{"compound": "cubic Mo", "space_group": "Im3̄m", "system": "complex of two ruthenium atoms replacing two molybdenum atoms, 108-site supercell, pair separation 2.95 Å, lattice-site separation 3.15 Å, 4 common host neighbors", "method": "r²SCAN", "relaxation volume change ΔV_rel on pairing [Å³]": 0.2, "largest shift in position of any host atom [Å]": 0.05, "partial charge on ruthenium from Bader analysis [e]": -0.79, "minimum Ru-Mo distance [Å]": 2.71, "offset Δr(Ru) from the lattice site [Å]": 0.10}